Calculated properties

1. uncovered (110) surface of SnO2 with the rutile structure, ordered monolayer of the thiol C11H25NS (R-SH → RS* + H*, R = 11-aminoundecyl, H* on a surface anion), grafting density 2.33 molecules/nm², 1 per simulation cell: optB88-vdW on rev-vdW-DF2 geometries (remark: this kind of calculation missed its lab check; sensitive to the slab's thickness; such changes were mostly too negative) work function shift relative to the uncoated surface, from the vacuum potential step in the absence of band bending -1.83 eV
2. clean iridium (111) surface, ordered monolayer of the carboxylic acid C13H10O2 (R-COOH → RCOO* + ½ H2, R = biphenyl-4-yl), grafting density 3.93 molecules/nm², 2 per simulation cell: BEEF-vdW on rev-vdW-DF2 geometries (remark: this kind of calculation missed its lab check; such changes were mostly too negative) overlayer-induced change in work function ΔW -2.07 eV
3. bare AlN(10-10), ordered monolayer of the alcohol C8H18O (R-OH → RO* + H*, R = octyl, H* on a surface anion), 3.24 molecules per nm², 1 per cell: optB88-vdW on rev-vdW-DF2 geometries (remark: this kind of calculation missed its lab check; such changes were mostly too negative) work function shift relative to the uncoated surface, from the vacuum potential step in the absence of band bending 0.09 eV
4. clean (110) facet of RuAl, ordered monolayer of the thiol C2H6S (R-SH → RS* + ½ H2, R = ethyl), grafting density 3.99 molecules/nm², 1 per simulation cell: r2SCAN+rVV10 on rev-vdW-DF2 geometries (remark: this kind of calculation missed its lab check; r2SCAN+rVV10's magnetism here may be an artefact; such changes were mostly too negative) overlayer-induced change in work function ΔW -1.28 eV
5. clean rhodium (111) surface, ordered monolayer of the carboxylic acid C11H5F17O2 (R-COOH → RCOO* + ½ H2, R = 1H,1H,2H,2H-perfluorodecyl), grafting density 2.3 molecules/nm², 1 per simulation cell: rev-vdW-DF2 (remark: this kind of calculation missed its lab check; such changes were mostly too negative) overlayer-induced change in work function ΔW -0.64 eV
6. uncoated beta-Ga2O3(010), ordered monolayer of the sulfonic acid C12H26O3S (R-SO3H → RSO3* + H*, R = dodecyl, H* on a surface anion), grafting density 1.46 molecules/nm², 1 per simulation cell: BEEF-vdW on rev-vdW-DF2 geometries (remark: this kind of calculation missed its lab check; such changes were mostly too negative) work function shift relative to the uncoated surface, from the vacuum potential step in the absence of band bending -0.63 eV
7. clean nickel (111) surface, ordered monolayer of the carboxylic acid C3H6O2 (R-COOH → RCOO* + ½ H2, R = ethyl), grafting density 5.5 molecules/nm², 2 per simulation cell: BEEF-vdW on rev-vdW-DF2 geometries (remark: this kind of calculation missed its lab check; such changes were mostly too negative) overlayer-induced change in work function ΔW -1.30 eV
8. clean palladium (111) surface, ordered monolayer of the thiol C12H26S (R-SH → RS* + ½ H2, R = dodecyl), grafting density 5.09 molecules/nm², 1 per simulation cell: optB88-vdW on rev-vdW-DF2 geometries (remark: this kind of calculation missed its lab check; r2SCAN+rVV10's magnetism here may be an artefact; such changes were mostly too negative; noisy by about 0.05 eV) overlayer-induced change in work function ΔW -1.92 eV
9. pristine (001) facet of monoclinic-phase HfO2, ordered monolayer of the carboxylic acid C12H22O2 (R-COOH → RCOO* + H*, R = undec-10-enyl, H* on a surface anion), grafting density 2.53 molecules/nm², 2 per simulation cell: r2SCAN+rVV10 on rev-vdW-DF2 geometries (remark: this kind of calculation missed its lab check; such changes were mostly too negative; the surface may rebuild to a lower form; includes a rearrangement of the surface) work function shift relative to the uncoated surface, from the vacuum potential step in the absence of band bending -1.49 eV
10. hydroxylated wurtzite ZnO(0001), with 5.6 bridging OH per nm², ordered monolayer of the aminosilane C14H16F17NSi (O-H* + R-SiMe2(NMe2) → O-SiMe2R* + HNMe2, R = 1H,1H,2H,2H-perfluorodecyl), grafting density 2.22 molecules/nm², 2 per simulation cell: r2SCAN+rVV10 on rev-vdW-DF2 geometries (remark: this kind of calculation missed its lab check; the polar slab has an unscreened field; such changes were mostly too negative) work function shift relative to the uncoated surface, from the vacuum potential step in the absence of band bending 1.37 eV
11. clean (10-10) facet of GaN, ordered monolayer of the sulfonic acid C4H10O3S (R-SO3H → RSO3* + H*, R = butyl, H* on a surface anion), grafting density 2.43 molecules/nm², 2 per simulation cell: rev-vdW-DF2 (remark: this kind of calculation missed its lab check; such changes were mostly too negative) work function shift relative to the uncoated surface, from the vacuum potential step in the absence of band bending -0.27 eV
12. pristine (001) facet of monoclinic-phase WO3, ordered monolayer of the phosphonic acid C6H2F5O3P (R-PO(OH)2 → RPO3H* + H*, R = pentafluorophenyl, H* on a surface anion), grafting density 1.84 molecules/nm², 1 per simulation cell: r2SCAN+rVV10 on rev-vdW-DF2 geometries (remark: this kind of calculation missed its lab check; such changes were mostly too negative; protons moved, so the layer isn't quite the equation's product) work function shift relative to the uncoated surface, from the vacuum potential step in the absence of band bending -0.78 eV
13. clean tantalum (110) surface, ordered monolayer of the sulfonic acid C8H18O3S (R-SO3H → RSO3* + ½ H2, R = octyl), grafting density 4.35 molecules/nm², 1 per simulation cell: r2SCAN+rVV10 on rev-vdW-DF2 geometries (remark: this kind of calculation missed its lab check; such changes were mostly too negative) overlayer-induced change in work function ΔW -3.71 eV
14. H-terminated diamond(111), with one H on each top C atom, ordered monolayer of the alkene C6H12 (C-H* + R-CH=CH2 → C-CH2CH2R*, R = butyl), grafting density 3.65 molecules/nm², 1 per simulation cell: optB88-vdW on rev-vdW-DF2 geometries (remark: this kind of calculation missed its lab check; such changes were mostly too negative) work function shift relative to the uncoated surface, from the vacuum potential step in the absence of band bending -0.28 eV
15. bare TiN(100), ordered monolayer of the carboxylic acid C7H5F9O2 (R-COOH → RCOO* + ½ H2, R = 1H,1H,2H,2H-perfluorohexyl), 3.2 molecules per nm², 2 per cell: r2SCAN+rVV10 on rev-vdW-DF2 geometries (remark: this kind of calculation missed its lab check; such changes were mostly too negative) overlayer-induced change in work function ΔW 1.26 eV
16. clean (110) facet of NiAl, ordered monolayer of the thiol C6H5F9S (R-SH → RS* + ½ H2, R = 1H,1H,2H,2H-perfluorohexyl), grafting density 2.47 molecules/nm², 2 per simulation cell: rev-vdW-DF2 (remark: this kind of calculation missed its lab check; such changes were mostly too negative) overlayer-induced change in work function ΔW -0.09 eV